First-principles data

Formula	Case	Theory	Bond order (Wiberg) of the Hf–N linkage to the departing fragment
the second intermediate in the aqueous cleavage of the Hf-N bond of Hf(NH2)3-NHHf(NH2)3 (a cluster model of a nitrogen-rich nitride of Hf) by HF2⁻	3 further explicit waters, etchant at 1 mol/L, a path on which the metal first binds the new group; at this point: with the bond whole and a new group other than water on the metal	ωB97M-V/SMD//B3LYP-D4	0.56